Simulation summary

## Cd6S2Te3Se (P1)
hybrid DFT (HSE06) results
CBM effective mass: 0.12 mₑ

## tetragonal Al2InScN4 (P-4m2, #115)
HLE17 results
CBM effective mass: 0.33 mₑ